First-principles data

| compound | space group | case | method | result | experiment |
|---|---|---|---|---|---|
| tetragonal Zn6AgTi | P4/mmm | - | r²SCAN | a 4.083 Å; unit-cell edge length c 7.083 Å; ρ 7.706 g/cm^3; average distance from each atom to its closest neighbor 2.700 Å | - |
| monoclinic Pt2La8Se2TeS3 | C2/m | -0.75% biaxial strain in the (100) plane | r²SCAN | a 15.00 Å; b-axis length 8.406 Å; unit-cell edge length c 8.574 Å; ρ 7.017 g/cm^3; average distance from each atom to its closest neighbor 2.948 Å; distance from selenium to the closest atom in its first coordination shell 3.002 Å | - |
| tetragonal Mo5Ge3 | I4/mcm | -0.75% uniaxial strain along [110] | r²SCAN | a 9.822 Å; unit-cell edge length c 4.968 Å; ρ 9.668 g/cm^3; average distance from each atom to its closest neighbor 2.552 Å; distance from germanium to the closest atom in its first coordination shell 2.484 Å; distance from germanium to the furthest atom in its first coordination sphere 2.827 Å | unstrained Mo5Ge3 (W5Si3 type, I4/mcm): a = 9.837, c = 4.973 Å |
| cubic Cu16Rh4TiTa3 | P-43m | at 4 GPa | r²SCAN | a 6.669 Å; ρ 11.30 g/cm^3; average distance from each atom to its closest neighbor 2.479 Å; distance from tantalum to the closest atom in its first coordination shell 2.765 Å; distance from tantalum to the furthest atom in its first coordination sphere 2.877 Å; ΔV/V_0 -1.848 % | - |